Simulation summary

Within DFT (r2SCAN), RbTl2TaSe4 (I-42m) is found to have a hole effective mass (harmonic mean over directions) of 0.628 m_e, a VRH shear modulus G of 5.79 GPa, an isotropic Young's modulus in the Voigt–Reuss–Hill (VRH) scheme of 15.79 GPa, a c$_{11}$ of 49.88 GPa and a c$_{12}$ of 8.03 GPa.
Ti3Nb2Ru3 (Cmmm) was studied in DFT (r2SCAN), where its average volume per atom equals 15.4 Å³/atom.